First-principles data

GaF3 (R-3c), temperature: 300 | DFT-PBEsol | lattice thermal conductivity along the most conductive direction at 300 K from the Boltzmann transport equation with PBEsol 11.74 W m-1 K-1 | smallest eigenvalue of the κ_lat tensor at T = 300 K (PBEsol) 7.92 W m-1 K-1 | PBEsol lattice thermal conductivity anisotropy κ_max/κ_min at 300 K 1.5 | κl,avg (300 K, isotopically pure, BTE, PBEsol) 9.22 W m-1 K-1 | average phonon linewidth-to-frequency ratio at 300 K from the Boltzmann transport equation with PBEsol 2.3 % | thermal-conductivity-weighted median phonon mean free path Λ50 at 300 K (Boltzmann transport, PBEsol) 20.6 nm
monoclinic ordered InGa0.5Al0.5O3 (Cm) | DFT-r2SCAN | formation energy from the elements -2.25 eV per atom
antiperovskite BrK3O | r²SCAN+rVV10 | conduction-band effective mass 0.40 m₀
tetragonal ScSi2Y2 (P4/mbm) | DFT-r2SCAN | net spin moment 0.12 μB per atom
cubic perovskite thallium manganese fluoride | r²SCAN, averaged at 300 K | avg. mh* 9.19 m₀
hexagonal HfRhSb (P6_3mc) | DFT-r2SCAN | net spin moment 0.00 μB per atom
MnRhAl2 (P4/mmm) | phonons alone in PBEsol, with the spins held in order, at 300 K | phonon-limited electron mean free path at 300 K 48.4 nm | ρph(300 K) 9.65 micro-ohm cm
DyCrO3 (Pnma) | r²SCAN+U (remark: 4f moments left out) | largest atom-resolved magnetic moment 2.37 Bohr magnetons | Js 0.00 T | energy change from FM to the most stable non-FM ordering -25 meV per magnetic atom [observed: ordered moment = 9.6 μB (orthorhombic perovskite, for Dy, neutron diffraction)]
trigonal AgCdP2Y (P3m1) | HSE06 with spin-orbit coupling | computed E_gap 1.12 eV
tetragonal chromium disilicide (I4/mmm) | DFT-r2SCAN | net spin moment 0.00 μB per atom
orthorhombic K2Sb3 (Fmmm) | r²SCAN+rVV10 | net spin moment 0.00 μB per atom
Ba3Ga2TiO8 (Pc) | DFT-r2SCAN | density 5.88 g/cm3 | formation energy ΔEcp relative to the most competing phases 69 meV per atom | cohesive energy of the solid 5.61 eV per atom
orthorhombic GeO6Pt2 (Pmn2_1), temperature: 300 | Boltzmann equation in PET-MAD, on a structure that the potential relaxed and DFT didn't | Tr(κL)/3 at 300 K (BTE, ML interatomic potential) 24.07 W m-1 K-1 | phonon thermal conductivity in the direction of highest conductivity at 300 K from Boltzmann transport calculations with an ML potential 34.99 W m-1 K-1 | smallest principal value of the MLIP-based BTE lattice thermal conductivity tensor at 300 K 17.57 W m-1 K-1 | lattice thermal conductivity anisotropy ratio κ_max/κ_min at 300 K (BTE, machine-learned potential) 1.99 | average isotopically pure lattice thermal conductivity at 300 K (BTE, machine-learning potential) 24.37 W m-1 K-1 | MLIP-BTE average phonon linewidth normalized by frequency at 300 K 0.9 %
1T-CNb2S2 (P-3m1) | DFT-PBEsol | superconducting coherence length in the clean limit 478 nm | product λ⟨ω²⟩ of EPC constant and mean square phonon frequency 512 meV² | relative spread of the superconducting gap Δk across the Fermi surface 45 % | London penetration depth λL in the clean limit 64 nm | electron-phonon-coupling-weighted log-average phonon energy 23.9 meV
tetragonal scheelite bismuth vanadate | r²SCAN+rVV10 | density 7.13 g/cm3 | formation energy ΔEcp relative to the most competing phases -76 meV per atom | cohesive energy of the solid 5.32 eV per atom [observed: BiVO4 (pucherite, Pbcn): density = 6.63 g/cm³ (calculated from unit cell, X-ray)]
trigonal BIr3Os (P3m1) | DFT-r2SCAN | formation energy from the elements -0.05 eV per atom